Formula; System; Theory; Remark; Result
H-terminated Si(110) (one H per surface Si atom); "band of the rock of CH3 bonded to Si (mixed with the antisymmetric Si-C stretch of CH3 bonded to Si; the 3rd highest in wavenumber of 3 such; 2 modes per cell) at the reacting site after the step Si-H* + SiMe3(NMe2) → Si-SiMe3* + HNMe2, 1.3 nm² cell"; rev-vdW-DF2; the product may have lower forms; harmonic wavenumber (intensity-weighted mean) 672 cm-1
OH-terminated amorphous SiO₂ (4.1 OH nm⁻²); "band of the O-H stretch of hydrogen-bonded OH bonded to Si (the higher in wavenumber of 2 such; one mode per cell) at the reacting site before the step O-H* + SiMe2(NMe2)2 → O-SiMe(NMe2)2* + CH4, 1.5 nm² cell"; rev-vdW-DF2; "such values missed their lab check in r2SCAN+rVV10; one small patch, and a learned potential made the glass"; harmonic wavenumber 3445 cm-1